First-principles data

## NbTe2 (R-3c)
rev-vdW-DF2 results
density: 6.86 g/cm³
energy above competing phases: 44 meV/atom
states at Fermi level: 0.27 per eV per atom
experimental value: NbTe2 (hexagonal): density = 7.6 g/cm³ (298 K)

## K1 O1 Rb1 (F-43m, No. 216)
HSE results
calculated least direct gap: 3.49 eV
calculated band gap with spin-orbit coupling: 2.86 eV

## K2 S6 Sb2 Ti1 (P-3, No. 147)
r²SCAN+rVV10 results
shear modulus: 19 GPa
Young's modulus: 49 GPa

## Cd1 Cl3 Rb1 (Pnma, No. 62)
r²SCAN+rVV10 results
net magnetic moment: 0.00 μB per atom